- the reaction Ir(acac)(CO)2* + O* → Ir(CO)2* + CH3C(O)2CHC(CH3)O* on Ir(111) precovered with 7.4 O per nm², 1.61 nm² cell, acac: acetylacetonate: rev-vdW-DF2 (remark: the barrier may be far too high, as the path may not begin at the reactant's lowest pose; the barrier may be too low, as DFT didn't follow the whole path; DFT didn't follow the whole path) d(Ir–O) at the transition state for the bond being cleaved 2.33 Å, TS C···O distance (bond formation) 1.42 Å, abs(ν_imag) at the TS, rigid slab 46 cm-1, net QTAIM charge on the adsorbate in the transition state -0.86 e, zero-point energy correction to the forward activation energy -0.06 eV